Computed values

| Crystal | Symmetry | Functional | Result |
|---|---|---|---|
| FeZr2 | #140 | GGA-PBEsol | energy of formation -0.17 eV/atom |
| weberite-type TaHo3O7 | - | r²SCAN | shear modulus 91 GPa; Young's modulus 229 GPa |